DFT results

Calculations on Eu2TiN3H (space group Immm) with r2SCAN yield a shear modulus μ of 93 GPa and a Young's modulus of 227 GPa.
Calculations on Ni3Pd3BAs2 (space group P-62m) with r2SCAN yield a shear modulus μ of 63 GPa and a Young's modulus of 169 GPa.
Calculations on Ba2LuTaO6 (space group Fm-3m) with r2SCAN yield a shear modulus μ of 97 GPa and a Young's modulus of 241 GPa.
Calculations on paraelectric hexagonal YMnO3 (space group P6_3/mmc) with r2SCAN+U yield a shear modulus μ of 78 GPa and a Young's modulus of 203 GPa.
Calculations on Mg2Ni3Be (space group P63/mmc) with r2SCAN yield a shear modulus μ of 64 GPa and a Young's modulus of 164 GPa.
With r2SCAN+rVV10, we obtain for LiPdPtZn (space group I4/mmm) a shear modulus μ of 62 GPa and a Young's modulus of 164 GPa.
With r2SCAN+rVV10, we obtain for Tl2AgCuTe2 (space group Pmn2_1) a shear modulus μ of 14 GPa and a Young's modulus of 39 GPa.
With r2SCAN, we obtain for LiEuSb (space group P6_3/mmc) a shear modulus μ of 32 GPa and a Young's modulus of 74 GPa.
With r2SCAN+rVV10, we obtain for CsKBiAs (space group P2_12_12_1) a shear modulus μ of 8 GPa and a Young's modulus of 19 GPa.
With r2SCAN, we obtain for La3HfAs5 (space group P6_3/mcm) (ISPIN = 1) a shear modulus μ of 41 GPa and a Young's modulus of 104 GPa.
With r2SCAN+rVV10, we obtain for Tl2PbHgSe4 (space group I-42m) a shear modulus μ of 14 GPa and a Young's modulus of 38 GPa.
Calculations on V3B2 (space group P4/mbm) with r2SCAN yield a shear modulus μ of 214 GPa and a Young's modulus of 508 GPa.
Calculations on KGd5S6 (space group P-3m1) with r2SCAN yield a shear modulus μ of 40 GPa and a Young's modulus of 101 GPa.
Calculations on quadruple perovskite CaCu3Fe4O12 (space group Im-3) with r2SCAN+U yield a shear modulus μ of 95.7 GPa and a Young's modulus of 248 GPa.
Calculations on NdRe2Si2B (space group P4/mmm) with r2SCAN yield a shear modulus μ of 107.9 GPa and a Young's modulus of 271 GPa.
With r2SCAN+rVV10, we obtain for NaBa4TlBi4 (space group I222) a shear modulus μ of 13 GPa and a Young's modulus of 34 GPa.
Calculations on Heusler Fe2VSi with PBE yield a shear modulus μ of 104 GPa and a Young's modulus of 272 GPa.
Calculations on KRe3O2N4 (space group Cm) with r2SCAN+rVV10 yield a shear modulus μ of 52 GPa and a Young's modulus of 135 GPa.
With PBE, we obtain for TmMg3 (space group C2/m) a shear modulus μ of 14 GPa and a Young's modulus of 36 GPa.
With PBE, we obtain for TbFeH3 (space group Pm-3m) (ISPIN = 1) a shear modulus μ of 45 GPa and a Young's modulus of 120 GPa.
With r2SCAN+rVV10, we obtain for CdV2O6 (space group Cmce) a shear modulus μ of 30.3 GPa and a Young's modulus of 73.4 GPa.
With r2SCAN, we obtain for orthorhombic CaCl2 (space group Pnnm) a shear modulus μ of 13 GPa and a Young's modulus of 34 GPa.
With r2SCAN+rVV10, we obtain for AuCOCl (space group Cmcm) a shear modulus μ of 7 GPa and a Young's modulus of 17 GPa.
Calculations on AgTaB2O6 (space group Pmn21) with r2SCAN yield a shear modulus μ of 26.6 GPa and a Young's modulus of 66 GPa.
Calculations on trigonal Li2ZrF6 with r2SCAN yield a shear modulus μ of 41.4 GPa and a Young's modulus of 103 GPa.
Calculations on L12 Pt3Ga (space group Pm-3m) with PBE yield a shear modulus μ of 79.8 GPa and a Young's modulus of 213 GPa.
With PBE, we obtain for SmMgTl (space group P-62m) a shear modulus μ of 36 GPa and a Young's modulus of 88 GPa.
With r2SCAN, we obtain for LuCuSi (space group P63/mmc) a shear modulus μ of 60 GPa and a Young's modulus of 150 GPa.
Calculations on Hg3Au2S4 (space group Pban) with r2SCAN+rVV10 yield a shear modulus μ of 9 GPa and a Young's modulus of 25 GPa.
Calculations on Cs2NaBiCl6 (space group Fm-3m) with r2SCAN yield a shear modulus μ of 12 GPa and a Young's modulus of 29 GPa.
With r2SCAN, we obtain for Fe2As (space group P4/nmm) a shear modulus μ of 34 GPa and a Young's modulus of 91 GPa.
With r2SCAN, we obtain for Na2H(BH4) (space group I-42d) a shear modulus μ of 8.1 GPa and a Young's modulus of 21 GPa.